Computed values

r²SCAN gives H interstitial near the o-Hf0.5Zr0.5O2(100)/a-Al2O3 interface (site 0.2 Å deep in the orthorhombic Hf0.5Zr0.5O2 from interface 2, bound to 1 O (charge +1) or to 1 Al (charge -1)) (remark: one site in one model; a metastable level in HSE06; the H stays a proton, with its electrons on the stack's own atoms; its depth differs with its charge; the same calculation in HSE06 missed its lab check) a transition level above valence band of orthorhombic Hf0.5Zr0.5O2 (0/-1) of 1.66 eV.

r²SCAN predicts that interstitial H near the interface of orthorhombic Hf0.5Zr0.5O2(100) on amorphous SiO2 (1.8 Å into the amorphous SiO2 from interface 1, bonded to 1 O at charge +1, bonded to 1 Si at charge -1) (remark: one site in one model; a metastable level in HSE06; the H stays a proton, with its electrons on the stack's own atoms; its depth differs with its charge; the same calculation in HSE06 missed its lab check) has a transition level above valence band of orthorhombic Hf0.5Zr0.5O2 (0/-1) of 1.76 eV.